Calculated properties

- a-Si$_3$N$_4$ slab terminated by NH$_2$ (4.3 nm⁻²) and NH (4.3 nm⁻²), inhibitor layer of dichlorodimethylsilane (bound by SiMe2Cl2 + H* → SiC2H6Cl* + HCl), 1.16 nm² surface unit cell, packing density 0.9 molecules/nm²: r2SCAN+rVV10 (remark: one patch of a glass that a learned potential made; the slab has a lower form) highest occupied level of the slab (relative to vacuum) -4.74 eV, lowest unoccupied level of the slab (relative to vacuum) -0.88 eV
- polar orthorhombic (Pca21) HfO$_2$, polar-phase (111) in-plane lattice, ε$_∥$ = -3%, this phase in its lowest-energy epitaxial orientation: HSE06 on r2SCAN+rVV10 geometries (remark: not checked against measurements) energy relative to the polar Pca21 film -1.1 meV per formula unit
- underdense amorphous InGaZnO$_4$ of density 5.24 g/cm³, O atom (neighbours Ga at 1.91 Å (which has 4 O), Zn at 1.95 Å (4 O), In at 2.17 Å (5 O)), defect-free quenched configuration #1, spectral broadening 1 eV, measured ZnO peak used as the energy calibration standard: LAK with a full core hole on r2SCAN geometries (remark: such values missed their lab check; a learned potential made the glass) onset of the O K-edge absorption (where the cross-section reaches 0.25 Mb) 531.64 eV, centroid of the O K-edge absorption (over 528 to 548 eV) 538.30 eV, peak energy of the O K-edge absorption (1st of 3 peaks) 533.2 eV, peak energy of the O K-edge absorption (2nd of 3 peaks) 536.9 eV, peak energy of the O K-edge absorption (3rd of 3 peaks) 540.6 eV
- F-terminated amorphous Al$_2$O$_3$ (7.2 F nm⁻²), F atom (bonded to W, and to Al of the surface; one of 3 alike) of intact adsorbed WF6, surface coverage 0.90 nm⁻²: PBEsol ΔSCF on r2SCAN+rVV10 geometries (remark: its lab check passed, but had no case like this; one small patch, and a learned potential made the glass; the surface is metastable, as it has a lower form; a bond of the surface opens) core-level F 1s binding energy (from the vacuum level of the adsorbate-free surface, calibrated to one measured line) 692.53 eV